Calculated properties

[LAK on r2SCAN geometries] amorphous In-Zn-O with In:Zn = 1:5, Zn atom (bonded to 5 O; to 4 O without the defect; 2.71 Å from the defect) at interstitial H (charge -1; as a hydroxyl; nearest metals Zn at 2.4 Å, Zn at 2.5 Å, Zn at 2.7 Å, Zn at 2.8 Å and In at 2.8 Å) (remark: such values missed their lab check; a learned potential made the glass; it may ionize in a larger cell; metals trap two of the electrons, and in HSE06 such forms are almost never as stable as charge +1; includes a lasting rearrangement of the glass): QCC C_Q for Zn-67 = 11.7 MHz
[HSE06 on r2SCAN geometries] amorphous In-Zn-O with In:Zn = 5:1, Zn atom (bonded to 5 O; to 4 O without the defect; 3.92 Å from the defect) at an O vacancy (charge +2; the missing O was bonded to 4 In; nearest metals In at 2.0 Å, In at 2.5 Å, In at 2.9 Å, In at 3.0 Å and Zn at 3.2 Å) (remark: such values missed their lab check; a learned potential made the glass; includes a lasting rearrangement of the glass): QCC C_Q for Zn-67 = -15.4 MHz
[r2SCAN] amorphous oxide with a metal composition of In:Ga:Zn = 1:3:6, Zn atom (bonded to 4 O at 1.90 to 2.04 Å), undefected host, quenched structure no. 7 (remark: such values missed their lab check; a learned potential made the glass): QCC C_Q for Zn-67 = 19.7 MHz, quadrupole asymmetry parameter η = 0.80
[HSE06 on r2SCAN geometries] amorphous oxide with a metal composition of In:Ga:Zn = 2:1:3, Zn atom (bonded to 4 O; to 5 O without the defect; 2.41 Å from the defect) at an O vacancy (charge 0; the missing O was bonded to 3 In and 1 Zn; nearest metals In at 2.2 Å, In at 2.3 Å, Zn at 2.4 Å, Zn at 3.2 Å and Zn at 3.2 Å) (remark: such values missed their lab check; a learned potential made the glass; it may ionize in a larger cell; includes a lasting rearrangement of the glass): QCC C_Q for Zn-67 = 20.1 MHz
[r2SCAN] amorphous In-Zn-O with In:Zn = 1:1, Zn atom (bonded to 4 O; 3.33 Å from the defect) at an O vacancy holding two H (charge 0; as two H on metals; the missing O was bonded to 3 In; nearest metals In at 1.9 Å, In at 2.3 Å, In at 2.4 Å, Zn at 3.2 Å and Zn at 3.3 Å) (remark: such values missed their lab check; a learned potential made the glass; includes a lasting rearrangement of the glass): QCC C_Q for Zn-67 = 31.6 MHz, quadrupole asymmetry parameter η = 0.47
[r2SCAN] amorphous Ga-Zn-O with Ga:Zn = 1:2, Zn atom (bonded to 3 O; to 4 O without the defect; 3.26 Å from the defect) at an O vacancy (charge +2; the missing O was bonded to 3 Zn; nearest metals Zn at 1.8 Å, Zn at 1.9 Å, Ga at 3.0 Å, Ga at 3.1 Å and Ga at 3.2 Å) (remark: such values missed their lab check; a learned potential made the glass; includes a lasting rearrangement of the glass): QCC C_Q for Zn-67 = 53.0 MHz, quadrupole asymmetry parameter η = 0.13
[r2SCAN] amorphous Ga-Zn-O with Ga:Zn = 5:1, Zn atom (bonded to 4 O; to 6 O without the defect; 2.69 Å from the defect) at an O vacancy (charge 0; the missing O was bonded to 3 Ga and 1 Zn; nearest metals Ga at 1.6 Å, Ga at 1.8 Å, Ga at 2.1 Å, Zn at 2.7 Å and Ga at 3.5 Å) (remark: such values missed their lab check; a learned potential made the glass): QCC C_Q for Zn-67 = -18.7 MHz, quadrupole asymmetry parameter η = 0.30
[LAK on r2SCAN geometries] amorphous Ga-Zn oxide (Ga:Zn = 1:1), Zn atom (bonded to 4 O; 3.64 Å from the defect) at interstitial H (charge -1; as H on metal; nearest metals Ga at 1.5 Å, Zn at 2.1 Å, Ga at 2.7 Å, Zn at 2.9 Å and Ga at 3.1 Å) (remark: such values missed their lab check; a learned potential made the glass; usually not the lowest form at this charge): QCC C_Q for Zn-67 = -20.1 MHz
[r2SCAN] amorphous In-Zn oxide (In:Zn = 1:2), Zn atom (bonded to 5 O at 1.98 to 2.21 Å), defect-free, quenched sample 6 (remark: such values missed their lab check; a learned potential made the glass): QCC C_Q for Zn-67 = 12.3 MHz, quadrupole asymmetry parameter η = 0.78
[r2SCAN] amorphous Ga-Zn-O with Ga:Zn = 1:5, Zn atom (bonded to 4 O at 1.94 to 2.04 Å) (the lower in coupling of 2 such), undefected host, quenched structure no. 6 (remark: such values missed their lab check; a learned potential made the glass): QCC C_Q for Zn-67 = -14.0 MHz, quadrupole asymmetry parameter η = 0.70
[r2SCAN] amorphous In-Ga-Zn oxide (In:Ga:Zn = 1:4:1), Zn atom (bonded to 4 O at 1.88 to 2.10 Å), defect-free, quenched sample 3 (remark: such values missed their lab check; a learned potential made the glass): QCC C_Q for Zn-67 = 23.5 MHz, quadrupole asymmetry parameter η = 0.74
[LAK on r2SCAN geometries] amorphous oxide with a metal composition of In:Ga:Zn = 5:1:6, Zn atom (bonded to 3 O; to 4 O without the defect; 1.66 Å from the defect) at an O vacancy (charge 0; the missing O was bonded to 1 In, 1 Ga and 2 Zn; nearest metals Ga at 1.4 Å, Zn at 1.6 Å, Zn at 1.7 Å, In at 2.7 Å and Zn at 3.3 Å) (remark: such values missed their lab check; a learned potential made the glass): QCC C_Q for Zn-67 = 14.7 MHz
[LAK on r2SCAN geometries] amorphous In-Zn-O with In:Zn = 1:3, Zn atom (bonded to 4 O; 2.54 Å from the defect) at interstitial H (charge +1; as a hydroxyl; nearest metals Zn at 2.3 Å, Zn at 2.5 Å, In at 2.6 Å, In at 2.9 Å and Zn at 2.9 Å) (remark: such values missed their lab check; a learned potential made the glass; includes a lasting rearrangement of the glass): QCC C_Q for Zn-67 = -19.2 MHz
[LAK on r2SCAN geometries] amorphous oxide with a metal composition of In:Ga:Zn = 3:1:2, Zn atom (bonded to 5 O; 3.62 Å from the defect) at interstitial H (charge -1; as a hydroxyl; nearest metals Ga at 2.4 Å, Ga at 2.5 Å, In at 2.6 Å, In at 2.7 Å and Zn at 3.2 Å) (remark: such values missed their lab check; a learned potential made the glass; it may ionize in a larger cell; metals trap two of the electrons, and in HSE06 such forms are almost never as stable as charge +1): QCC C_Q for Zn-67 = 8.9 MHz
[r2SCAN] amorphous oxide with a metal composition of In:Ga:Zn = 1:1:4, Zn atom (bonded to 5 O; to 4 O without the defect; 2.51 Å from the defect) at interstitial H (charge +1; as a hydroxyl; nearest metals Zn at 2.4 Å, Zn at 2.5 Å, Zn at 2.5 Å, Zn at 2.7 Å and In at 3.2 Å) (remark: such values missed their lab check; a learned potential made the glass; the sign means little, as η is near 1): QCC C_Q for Zn-67 = 17.3 MHz, quadrupole asymmetry parameter η = 0.94
[LAK on r2SCAN geometries] amorphous oxide with a metal composition of In:Ga:Zn = 10:1:1, Zn atom (bonded to 4 O; to 5 O without the defect; 2.50 Å from the defect) at an O vacancy with one H 2.5 Å away (charge -1; as H on metal; the missing O was bonded to 2 In and 1 Ga; the metals nearest to the vacant site are In at 1.4 Å, Ga at 1.6 Å, In at 2.2 Å, In at 3.2 Å and In at 3.5 Å) (remark: such values missed their lab check; a learned potential made the glass; metals trap two of the electrons, and in HSE06 such forms are almost never as stable as charge +1): QCC C_Q for Zn-67 = 34.7 MHz
[HSE06 on r2SCAN geometries] amorphous In-Ga-Zn oxide (In:Ga:Zn = 5:1:3), Zn atom (neighbours O at 1.90, 2.03, 2.06 and 2.20 Å; H at 1.73 Å; nearest metal Zn at 2.93 Å; 1.73 Å from the defect) at interstitial H (charge -1; as H on metal; nearest metals Zn at 1.7 Å, Zn at 1.9 Å, In at 2.3 Å, Ga at 2.4 Å and Zn at 3.1 Å) (remark: such values missed their lab check; a learned potential made the glass; usually not the lowest form at this charge): QCC C_Q for Zn-67 = 14.6 MHz, quadrupole asymmetry parameter η = 0.64
[LAK on r2SCAN geometries] amorphous oxide with a metal composition of In:Ga:Zn = 1:1:2, Zn atom (bonded to 4 O; 3.07 Å from the defect) at an O vacancy holding one H (charge -1; as H on metal; the missing O was bonded to 1 In, 1 Ga and 1 Zn; nearest metals Ga at 1.7 Å, In at 2.2 Å, Zn at 2.4 Å, Zn at 3.1 Å and Zn at 3.2 Å) (remark: such values missed their lab check; a learned potential made the glass; it may ionize in a larger cell; metals trap two of the electrons, and in HSE06 such forms are almost never as stable as charge +1): QCC C_Q for Zn-67 = -28.5 MHz
[LAK on r2SCAN geometries] amorphous In-Ga-Zn oxide (In:Ga:Zn = 3:1:1), Zn atom (bonded to 4 O; 3.79 Å from the defect) at interstitial H (charge -1; as a hydroxyl; nearest metals Ga at 2.5 Å, In at 2.6 Å, In at 2.7 Å, Zn at 2.8 Å and In at 2.8 Å) (remark: such values missed their lab check; a learned potential made the glass; it may ionize in a larger cell; metals trap two of the electrons, and in HSE06 such forms are almost never as stable as charge +1): QCC C_Q for Zn-67 = 31.5 MHz
[HSE06 on r2SCAN geometries] amorphous InGaZnO4 (cooled at 3 K/ps), Zn atom (bonded to 4 O at 1.89 to 2.11 Å), defect-free, quenched sample 6 (remark: such values missed their lab check; a learned potential made the glass; the sign means little, as η is near 1): QCC C_Q for Zn-67 = -28.2 MHz
[HSE06 on r2SCAN geometries] amorphous In-Zn oxide (In:Zn = 2:1), Zn atom (bonded to 5 O; 3.44 Å from the defect) at an O vacancy with one H 3.8 Å away (charge -1; as H on metal; the missing O was bonded to 3 In and 1 Zn; the metals nearest to the vacant site are Zn at 1.8 Å, In at 1.8 Å, In at 2.2 Å, Zn at 2.9 Å and In at 3.2 Å) (remark: such values missed their lab check; a learned potential made the glass; it may ionize in a larger cell; metals trap two of the electrons, and in HSE06 such forms are almost never as stable as charge +1): QCC C_Q for Zn-67 = 14.7 MHz